When n-type carriers in LuOBr (P4/nmm, tetragonal) is calculated with r²SCAN + SOC, the S (900 K, doping 1e+18 cm⁻³) is -590 μV/K, the S (900 K, doping 1e+19 cm⁻³) is -393 μV/K, the S (900 K, doping 1e+20 cm⁻³) is -212 μV/K and the S (900 K, doping 1e+21 cm⁻³) is -118 μV/K. We ran HSE06 + SOC on n-type carriers in LaGaTeO6 (P-31c, trigonal) and found that its S (900 K, doping 1e+18 cm⁻³) is -561 μV/K, its S (900 K, doping 1e+19 cm⁻³) is -365 μV/K, its S (900 K, doping 1e+20 cm⁻³) is -181 μV/K and its S (900 K, doping 1e+21 cm⁻³) is -57 μV/K. When n-type carriers in CaIn2F8 (C2/m, monoclinic) is calculated with HSE06 + SOC, the S (900 K, doping 1e+18 cm⁻³) is -566 μV/K, the S (900 K, doping 1e+19 cm⁻³) is -369 μV/K and the S (900 K, doping 1e+20 cm⁻³) is -182 μV/K. We ran HSE06 + SOC on hole carriers in SrCa2N2 (P-3m1, trigonal) and found that its S (900 K, doping 1e+18 cm⁻³) is 823 μV/K, its S (900 K, doping 1e+19 cm⁻³) is 625 μV/K, its S (900 K, doping 1e+20 cm⁻³) is 427 μV/K and its S (900 K, doping 1e+21 cm⁻³) is 236 μV/K. When holes in HfPtSi (Pnma) is calculated with r²SCAN + SOC (remark: The undoped crystal's own electrons and holes change the coefficient by 10 μV/K or more up to 10²⁰ per cm³ at 300 K, up to 10²¹ at 600 K and up to 10²¹ at 900 K, and the second set's often at heavier doping and lower temperature too. Those values, of which some even have their sign reversed, hang on the overlap, and on giving electrons and holes the same relaxation time. HSE06 gives these bands no gap), the S (900 K, doping 1e+18 cm⁻³) is -19 μV/K, the S (900 K, doping 1e+19 cm⁻³) is -18 μV/K, the S (900 K, doping 1e+20 cm⁻³) is -7 μV/K and the S (900 K, doping 1e+21 cm⁻³) is 58 μV/K. We ran HSE06 + SOC on electrons in CdGeN2 (I-42d) and found that its S (900 K, doping 1e+18 cm⁻³) is -417 μV/K, its S (900 K, doping 1e+19 cm⁻³) is -227 μV/K and its S (900 K, doping 1e+20 cm⁻³) is -81 μV/K. When electrons in Mg2Ga2Se5 (P-3m1) is calculated with r²SCAN + SOC (remark: The undoped crystal's own electrons and holes change the coefficient by 10 μV/K or more up to 10¹⁸ per cm³ at 900 K, and the second set's often at heavier doping and lower temperature too. Those values hang on the gap, and on giving electrons and holes the same relaxation time. r2SCAN usually makes a gap too narrow. HSE06 gives these bands a gap of 1.24 eV), the S (900 K, doping 1e+18 cm⁻³) is -405 μV/K, the S (900 K, doping 1e+19 cm⁻³) is -226 μV/K and the S (900 K, doping 1e+20 cm⁻³) is -90 μV/K. We ran HSE06 + SOC on holes in BaBi2O4 (R-3m) and found that its S (900 K, doping 1e+18 cm⁻³) is 723 μV/K, its S (900 K, doping 1e+19 cm⁻³) is 524 μV/K, its S (900 K, doping 1e+20 cm⁻³) is 327 μV/K and its S (900 K, doping 1e+21 cm⁻³) is 144 μV/K. When hole carriers in CsHS2O6F2 (C2/c, monoclinic) is calculated with r²SCAN + SOC (remark: The holes are so heavy that they may hop rather than move in bands, which the calculation assumes), the S (900 K, doping 1e+18 cm⁻³) is 792 μV/K, the S (900 K, doping 1e+19 cm⁻³) is 593 μV/K, the S (900 K, doping 1e+20 cm⁻³) is 394 μV/K and the S (900 K, doping 1e+21 cm⁻³) is 190 μV/K. When holes in Rb4SnO4 (P-1) is calculated with r²SCAN + SOC (remark: The holes are so heavy that they may hop rather than move in bands, which the calculation assumes), the S (900 K, doping 1e+18 cm⁻³) is 834 μV/K, the S (900 K, doping 1e+19 cm⁻³) is 636 μV/K, the S (900 K, doping 1e+20 cm⁻³) is 438 μV/K and the S (900 K, doping 1e+21 cm⁻³) is 241 μV/K. When holes in Pb3O4 (Pbam) is calculated with HSE06 + SOC, the S (900 K, doping 1e+18 cm⁻³) is 564 μV/K, the S (900 K, doping 1e+19 cm⁻³) is 367 μV/K, the S (900 K, doping 1e+20 cm⁻³) is 185 μV/K and the S (900 K, doping 1e+21 cm⁻³) is 85 μV/K. We ran r²SCAN + SOC on n-type carriers in ordered Mg0.5Cd0.5Te (P3m1, trigonal) and found that its S (900 K, doping 1e+18 cm⁻³) is -399 μV/K, its S (900 K, doping 1e+19 cm⁻³) is -211 μV/K and its S (900 K, doping 1e+20 cm⁻³) is -80 μV/K. When hole carriers in Sr2AuAs (Fm-3m, cubic) is calculated with HSE06 + SOC, the S (900 K, doping 1e+18 cm⁻³) is 112 μV/K, the S (900 K, doping 1e+19 cm⁻³) is 409 μV/K, the S (900 K, doping 1e+20 cm⁻³) is 254 μV/K and the S (900 K, doping 1e+21 cm⁻³) is 119 μV/K. When hole carriers in Sn2IF3 (Cmcm, orthorhombic) is calculated with r²SCAN + SOC, the S (900 K, doping 1e+18 cm⁻³) is 704 μV/K, the S (900 K, doping 1e+19 cm⁻³) is 506 μV/K, the S (900 K, doping 1e+20 cm⁻³) is 318 μV/K and the S (900 K, doping 1e+21 cm⁻³) is 169 μV/K. When n-type carriers in KNa3WO5 (C2/m, monoclinic) is calculated with HSE06 + SOC (remark: The electrons are so heavy that they may hop rather than move in bands, which the calculation assumes), the S (900 K, doping 1e+18 cm⁻³) is -829 μV/K, the S (900 K, doping 1e+19 cm⁻³) is -630 μV/K, the S (900 K, doping 1e+20 cm⁻³) is -432 μV/K and the S (900 K, doping 1e+21 cm⁻³) is -232 μV/K. We ran HSE06 + SOC on hole carriers in As2Se2S (C2/m, monoclinic) and found that its S (900 K, doping 1e+18 cm⁻³) is 604 μV/K, its S (900 K, doping 1e+19 cm⁻³) is 496 μV/K, its S (900 K, doping 1e+20 cm⁻³) is 302 μV/K and its S (900 K, doping 1e+21 cm⁻³) is 118 μV/K. We ran HSE06 + SOC on n-type carriers in Sr2SnSbP (P2_1/m, monoclinic) and found that its S (900 K, doping 1e+18 cm⁻³) is -453 μV/K, its S (900 K, doping 1e+19 cm⁻³) is -311 μV/K, its S (900 K, doping 1e+20 cm⁻³) is -163 μV/K and its S (900 K, doping 1e+21 cm⁻³) is -97 μV/K. We ran HSE06 + SOC on n-type carriers in Y3MgAlS7 (P6_3, hexagonal) and found that its S (900 K, doping 1e+18 cm⁻³) is -746 μV/K, its S (900 K, doping 1e+19 cm⁻³) is -548 μV/K, its S (900 K, doping 1e+20 cm⁻³) is -349 μV/K and its S (900 K, doping 1e+21 cm⁻³) is -150 μV/K. We ran HSE06 + SOC on holes in K2PtBr4 (P4/mmm) and found that its S (900 K, doping 1e+18 cm⁻³) is 773 μV/K, its S (900 K, doping 1e+19 cm⁻³) is 575 μV/K, its S (900 K, doping 1e+20 cm⁻³) is 377 μV/K and its S (900 K, doping 1e+21 cm⁻³) is 182 μV/K. When n-type carriers in ordered Ge0.4375Si0.5625 (Pm, monoclinic) is calculated with HSE06 + SOC, the S (900 K, doping 1e+18 cm⁻³) is -584 μV/K, the S (900 K, doping 1e+19 cm⁻³) is -442 μV/K, the S (900 K, doping 1e+20 cm⁻³) is -254 μV/K and the S (900 K, doping 1e+21 cm⁻³) is -104 μV/K. We ran r²SCAN + SOC on hole carriers in BaZnAsF (P4/nmm, tetragonal) (remark: The undoped crystal's own electrons and holes change the coefficient by 10 μV/K or more up to 10¹⁸ per cm³ at 600 K and up to 10¹⁹ at 900 K, and the second set's often at heavier doping and lower temperature too. Those values, of which some even have their sign reversed, hang on the gap, and on giving electrons and holes the same relaxation time. r2SCAN usually makes a gap too narrow. HSE06 gives these bands a gap of 0.91 eV) and found that its S (900 K, doping 1e+18 cm⁻³) is -98 μV/K, its S (900 K, doping 1e+19 cm⁻³) is 270 μV/K, its S (900 K, doping 1e+20 cm⁻³) is 273 μV/K and its S (900 K, doping 1e+21 cm⁻³) is 104 μV/K. We ran HSE06 + SOC on holes in HgCdS2 (Pna21) and found that its S (900 K, doping 1e+18 cm⁻³) is 713 μV/K, its S (900 K, doping 1e+19 cm⁻³) is 516 μV/K, its S (900 K, doping 1e+20 cm⁻³) is 320 μV/K and its S (900 K, doping 1e+21 cm⁻³) is 139 μV/K. We ran r²SCAN + SOC on hole carriers in chalcopyrite MgGeAs2 and found that its S (900 K, doping 1e+18 cm⁻³) is 648 μV/K, its S (900 K, doping 1e+19 cm⁻³) is 453 μV/K, its S (900 K, doping 1e+20 cm⁻³) is 271 μV/K and its S (900 K, doping 1e+21 cm⁻³) is 126 μV/K. We ran HSE06 + SOC on n-type carriers in BiSiF7 (P2_1, monoclinic) (remark: The electrons are so heavy that they may hop rather than move in bands, which the calculation assumes) and found that its S (900 K, doping 1e+18 cm⁻³) is -800 μV/K, its S (900 K, doping 1e+19 cm⁻³) is -602 μV/K, its S (900 K, doping 1e+20 cm⁻³) is -403 μV/K and its S (900 K, doping 1e+21 cm⁻³) is -203 μV/K. We ran HSE06 + SOC on n-type carriers in GaSiTe3 (P-31m, trigonal) and found that its S (900 K, doping 1e+18 cm⁻³) is -120 μV/K, its S (900 K, doping 1e+19 cm⁻³) is -271 μV/K, its S (900 K, doping 1e+20 cm⁻³) is -232 μV/K and its S (900 K, doping 1e+21 cm⁻³) is -80 μV/K. When electrons in triclinic WO3 (P-1) is calculated with HSE06 + SOC, the S (900 K, doping 1e+18 cm⁻³) is -659 μV/K, the S (900 K, doping 1e+19 cm⁻³) is -461 μV/K, the S (900 K, doping 1e+20 cm⁻³) is -263 μV/K and the S (900 K, doping 1e+21 cm⁻³) is -89 μV/K. When n-type carriers in brownmillerite Sr2In2O5 (Ima2, orthorhombic) is calculated with HSE06 + SOC, the S (900 K, doping 1e+18 cm⁻³) is -494 μV/K, the S (900 K, doping 1e+19 cm⁻³) is -299 μV/K and the S (900 K, doping 1e+20 cm⁻³) is -126 μV/K. When n-type carriers in ordered In0.5Al0.5N (Pmc2_1, orthorhombic) is calculated with r²SCAN + SOC, the S (900 K, doping 1e+18 cm⁻³) is -437 μV/K, the S (900 K, doping 1e+19 cm⁻³) is -245 μV/K and the S (900 K, doping 1e+20 cm⁻³) is -92 μV/K. We ran r²SCAN + SOC on n-type carriers in RbAuI3 (C2/m, monoclinic) (remark: The undoped crystal's own electrons and holes change the coefficient by 10 μV/K or more up to 10¹⁸ per cm³ at 600 K and up to 10¹⁹ at 900 K, and the second set's often at heavier doping and lower temperature too. Those values hang on the gap, and on giving electrons and holes the same relaxation time. r2SCAN usually makes a gap too narrow. HSE06 gives these bands a gap of 0.79 eV) and found that its S (900 K, doping 1e+18 cm⁻³) is -213 μV/K, its S (900 K, doping 1e+19 cm⁻³) is -280 μV/K, its S (900 K, doping 1e+20 cm⁻³) is -181 μV/K and its S (900 K, doping 1e+21 cm⁻³) is -54 μV/K. When holes in Ag3Sc3TiS8 (R-3m) is calculated with HSE06 + SOC, the S (900 K, doping 1e+18 cm⁻³) is 733 μV/K, the S (900 K, doping 1e+19 cm⁻³) is 535 μV/K, the S (900 K, doping 1e+20 cm⁻³) is 339 μV/K and the S (900 K, doping 1e+21 cm⁻³) is 152 μV/K. We ran HSE06 + SOC on n-type carriers in ordered RuSb0.5As1.5 (Pm, monoclinic) and found that its S (900 K, doping 1e+18 cm⁻³) is 30 μV/K, its S (900 K, doping 1e+19 cm⁻³) is -383 μV/K, its S (900 K, doping 1e+20 cm⁻³) is -274 μV/K and its S (900 K, doping 1e+21 cm⁻³) is -121 μV/K. We ran r²SCAN + SOC on hole carriers in Mg2CdSe3 (Cc, monoclinic) and found that its S (900 K, doping 1e+18 cm⁻³) is 734 μV/K, its S (900 K, doping 1e+19 cm⁻³) is 536 μV/K, its S (900 K, doping 1e+20 cm⁻³) is 339 μV/K and its S (900 K, doping 1e+21 cm⁻³) is 156 μV/K.